Within r2SCAN+rVV10, SiMe3(NMe2) adsorbed on bare amorphous HfO2 (molecularly adsorbed at 0.84 per nm²) (remark: one small patch, and a learned potential made the glass) is found to have an energy cost of deforming the surface to its adsorbed geometry of 0.34 eV, a molecular deformation energy on adsorption of 0.38 eV, an interaction energy of the strained adsorbate and surface in the distortion/interaction analysis of -2.52 eV and a nonlocal correlation contribution to the adsorption energy (dispersion) of -0.58 eV. the aqueous conversion of [Zr(C3H3O4)(OH)(H2O)4]²⁺ (pentagonal bipyramidal, singlet, ligand bound by 2 carboxyl O, protonated at carboxyl O) to [Zr(C3H3O4)(OH)(H2O)5]²⁺ (dodecahedral, singlet, ligand bound by 2 carboxyl O, protonated at carboxyl O) (balanced by liquid water; ligand, in any protonation state: malonate) was studied in PBE0-D3(BJ)/SMD//B3LYP-D4 with no outer waters (remark: not checked against measurements), where its standard Gibbs energy change (ΔG°, 25 °C) equals 10.5 kJ mol⁻¹. Within PBEsol ΔSCF on r2SCAN+rVV10 geometries, a C atom (in a molecule with no bond to the surface; bonded to O and Co; one of 2 alike) of intact adsorbed CoCp(CO)2 on am-InGaZnO4 with a surface OH concentration of 6.9 per nm² (surface coverage 0.86 nm⁻²) (remark: not checked against measurements; one small patch, and a learned potential made the glass; the surface is metastable, as it has a lower form; less sure, as electrons probably drifted into a level that the hole pulls down) is found to have a core-level C 1s binding-energy shift (relative to C bonded to O and Co in gaseous CoCp(CO)2) of -0.45 eV. Within r2SCAN, an O atom (bonded to 1 In and 4 Zn at 2.04 to 2.44 Å) in a-In-Zn-O (cation ratio In:Zn = 1:5) (defect-free, melt-quenched sample 3) (remark: such values missed their lab check; a learned potential made the glass) is found to have a ¹⁷O C_Q of -3.96 MHz and an asymmetry η_Q of the quadrupole coupling tensor of 0.19.